First-principles data

formula & space group & theory & remark & result \\
\hline
barium lanthanum iron oxide BaLaFe4O7 & I-4 & PBEsol & - & lattice constant a 6.293 Å; lattice constant c 9.247 Å; density 5.547 g/cm³; mean distance to the nearest neighbour 2.022 Å \\
calcium lanthanum selenide CaLaSe2 & P4/mmm & LDA & - & bulk modulus 70 GPa \\
ruthenium indium fluoride RuInF6 & R-3m & HSE06 & not the ground state & mean electron effective mass 0.73 m_e \\
CoCu3 & Pm-3m & PET-OMat-S (machine-learned potential) & - & bulk modulus 150 GPa \\